Crystal  Case  Functional  Remark  Result
amorphous InGaZnO4 cooled from the melt at 270 K/ps  O atom (bonded to 3 In and 1 Zn; 3.52 Å from the defect) at an O vacancy (charge +2; the missing O was bonded to 2 In and 1 Ga; nearest metals Ga at 2.1 Å, In at 2.4 Å, In at 2.8 Å, Ga at 3.5 Å and In at 3.8 Å)  HSE06 on r2SCAN geometries  such values missed their lab check; a learned potential made the glass; includes a lasting rearrangement of the glass  quadrupole coupling C_Q of ¹⁷O -3.19 MHz
monoclinic HfO2(-111) hydroxylated to 2.3 bridged and 2.3 terminal OH groups/nm²  Hf atom (in C3H8HfN; bonded to N, and to 3 O of the surface) of the adsorbed product of the step O-H* + (O)2Hf(NEtMe)2* → (O)3Hf(NEtMe)* + HNEtMe (earlier: Hf(NEtMe)4 binds at O-H and loses NEtMe as HNEtMe, then the grafted group loses NEtMe as HNEtMe to another O-H), coverage 0.76 per nm²  HSE06 ΔSCF on r2SCAN+rVV10 geometries  its lab check passed, but had no case like this; the product may have lower forms; less sure for a transition metal in a compound  core-level Hf 4f7/2 binding-energy shift (relative to the substrate's own line) -0.44 eV
crystalline silicon (Fd-3m) with 3.9×10²⁰ cm⁻³ of boron impurities occupying 0.781% of the lattice sites  periodic array of neutral dopants, at the undoped r2SCAN lattice, no spin-orbit coupling  r2SCAN  not checked against measurements  shift of the valence band edge on doping (aligned at the host's cores) 0.046 eV; spectral weight kept by the valence band edge 99 %; share of the valence band edge on B 1.3 %; shift of the conduction band edge on doping (aligned at the host's cores) 0.035 eV; spectral weight kept by the conduction band edge 100 %; share of the conduction band edge on B 0.3 %
orthorhombic antipolar Hf0.5Zr0.5O2 (space group No. 61, Pbca) containing dysprosium on 6.25% of its cation sites and charge-balancing oxygen vacancies on 1.56% of its O sites  stress-free, one quasi-random Hf15Zr15Dy2O63 cell  HSE06 on r2SCAN+rVV10 geometries  not checked against measurements; 4f levels left out  highest filled level relative to the polar Pca21 phase's (aligned at the anions) -0.09 eV; lowest empty level relative to the polar Pca21 phase's (aligned at the anions) 0.05 eV
aqueous [Ru(C5H7O2)(H2O)4]⁺  octahedral, singlet, ligand bound by 2 carbonyl O; ligand, in any protonation state: acetylacetonate  B3LYP-D4/C-PCM with no outer waters  a structure keeps a stray imaginary mode  O-H bond length of the most positive H 0.972 Å; zero-point energy 558.6 kJ/mol; coordination number of Ru 6
the reaction SiH2Cl2* → SiH2Cl* + Cl* on Co/Si-terminated CoSi(100) precovered with 20.5 Co per nm²  1.17 nm² cell  optB88-vdW//rev-vdW-DF2  the same calculation in rev-vdW-DF2 missed its lab check on clean surfaces' barriers; it may split as it lands; the saddle is mainly another motion than the bond's breaking; further bonds break past the saddle  activation barrier from the adsorbed reactant 0.07 eV
non-crystalline In–Ga–Zn oxide with [In]:[Ga]:[Zn] = 1:1:4  O atom (bonded to 2 In and 1 Zn; 2.84 Å from the defect) at an O vacancy holding two H (charge +2; as one H on metal and a hydroxyl; the missing O was bonded to 1 In and 3 Zn; nearest metals Zn at 1.9 Å, Zn at 2.0 Å, Zn at 2.4 Å, In at 2.6 Å and Ga at 3.1 Å)  r2SCAN  such values missed their lab check; a learned potential made the glass  quadrupole coupling C_Q of ¹⁷O 5.97 MHz; field-gradient asymmetry η 0.32
non-crystalline In–Ga–Zn oxide with [In]:[Ga]:[Zn] = 2:1:2  In atom (bonded to 6 O; 2.84 Å from the defect) at interstitial H (charge -1; as a hydroxyl; nearest metals Zn at 2.3 Å, In at 2.5 Å, Zn at 2.5 Å, In at 2.6 Å and Ga at 2.7 Å)  LAK on r2SCAN geometries  such values missed their lab check, which had only other elements; a learned potential made the glass; it may ionize in a larger cell; metals trap two of the electrons, and in HSE06 such forms are almost never as stable as charge +1; includes a lasting rearrangement of the glass  quadrupole coupling C_Q of ¹¹⁵In 151 MHz